DFT results

ωB97M(2)//PBE0-D3(BJ) gives the gas-phase reaction Rh(iPr-amd)(chd) → Rh(iPr-amd) + chd (chd: 1,3-cyclohexadiene, iPr-amd: N,N'-diisopropylacetamidinato) (remark: not checked against measurements; a ground state's spin is unsure) an enthalpy of bond dissociation at 298 K of 347.0 kJ mol⁻¹.

r²SCAN+rVV10 predicts that a Cl atom (in Cl3MoO; bonded to Mo, and to Ru of the surface) of the adsorbed product of the step MoOCl4 → MoOCl3* + Cl* on clean Ru(0001) (adsorbed at a surface density of 0.99 × 10¹⁴ per cm²) (remark: the product may have lower forms) has a bonded Cl–Mo distance of 2.37 Å, a Cl–Ru(surf) bond length of 2.43 Å and a z coordinate relative to the highest non-hydrogen atom of the slab without adsorbate of 2.5 Å.